DFT results

[r²SCAN] Cu2SnSiAs4 [I-4]: ρλ figure of merit along the worst transport axis = 19.4 ×10⁻¹⁶ Ω m²
[HSE06] trigonal NaAgSnCl₆ [P3̄1c]: calculated band-gap energy = 2.9 eV